Formula; Symmetry; System; Method; Result
fergusonite lanthanum orthoniobate; C2/c, #15; Re substituting for Nb (ReNb), 1 in 4; PBEsol; substitution energy E_sub 5.29 eV
Sc3Au2CuZn3; P-62m, #189; -; PBEsol; electronic density of states near the Fermi level (within about 0.2 eV) 0.629 states/eV per atom